Simulation summary

PbBr2 (lead bromide) (Cmce, orthorhombic)
functional: rev-vdW-DF2
remark: doubtful: a label or description may not fit the structure that was computed
lattice constant a: 4.468 Å
lattice constant b: 7.549 Å
lattice constant c: 12.98 Å
density: 5.566 g/cm³
mean distance to the nearest neighbour: 3.056 Å
mean spacing of the layers: 6.492 Å
measured: PbBr2 (orthorhombic, Pnma): density = 6.71 g/cm³ (calculated density, presumably from X-ray cell)

Bi3SbTe6 (Cm, monoclinic), 2D slab, 2 layers
functional: PBE+D3
remark: doubtful
ionization energy: 4.9 eV

1T-platinum diselenide (P-3m1, trigonal), 2D slab, 1 layer
functional: optB88-vdW
remark: doubtful: it includes the strain energy of another functional's geometry
formation energy: -0.3 eV/atom

Ga3NAs2 (I-4m2, tetragonal)
functional: HSE03
theoretical band gap: 0.0 eV

Sn2Li5 (R-3m, rhombohedral), (0001) face, 19.8 Å film
functional: DFT-LDA
work function: 3.5 eV

ordered Ge0.1Si0.9 (Cm, monoclinic), neutral Si vacancy (site 9 of 9), 30-atom cell
functional: SCAN
remark: doubtful
theoretical widest gap near the Fermi level: 0.399 eV

Ni2Ge (dinickel germanide) (P63/mmc, hexagonal), (11-20) face, 4.0 Å film
functional: DFT (PBE)
remark: doubtful: it includes the strain energy of another functional's geometry
surface energy: 1.2 J/m2

RhPt3 (Pm-3m, cubic)
functional: PET-OMAD-S (machine-learned potential)
volume: 15 Å³/atom